Simulation summary

According to SevenNet-0 (machine-learned potential), copper replacing palladium (Cu(Pd)) in NiPdSr2As4 in Pm (1 in 4) has a substitution energy of 0.75 eV.